Q: What does rev-vdW-DF2 give for an ordered monolayer of the thiol C11H24S (R-SH → RS* + ½ H2, R = undecyl) on bare Cu(111) (4.55 molecules per nm², 1 per cell) (remark: not checked against measurements)?
A: The work function of the bare surface is 5.08 eV.